DFT results

crystal & space group & case & functional & remark & result & observed \\
\hline
Al5P4As & Cm & neutral P-on-As antisite, 50-atom cell & DD-r2SCANH & - & calculated largest gap near E$_F$ 2.534 eV; calculated ε(lowest unoccupied) − ε(highest occupied) 2.534 eV & - \\
cadmium arsenide CdAs$_2$ & No. 33 & - & PBEsol+D3(BJ) & doubtful: it includes the strain energy of another functional's geometry & ΔE$_f$ 0.1 eV atom⁻¹ & CdAs2 (I4122): formation enthalpy = -4.2 kcal/mol (298 K) \\
copper gallium germanide Cu$_4$GaGe & No. 74 & Pt-on-Cu substitution (Pt$_{\mathrm{Cu}}$) (next to 7 Cu, 4 Ga and 1 Ge), 3.12% Pt substitution & GGA-PBEsol & - & average DOS within approximately ±0.4 eV of the Fermi level 0.252 states/eV per atom & - \\
Zr2FeAl3 & P63/mmc & - & GAM & not the ground state & average DOS within approximately ±0.4 eV of the Fermi level 0.947 states/eV per atom; spin polarization around the Fermi energy -10.58 %; largest single-site spin moment (m$_{max}$) 2.255 μB & - \\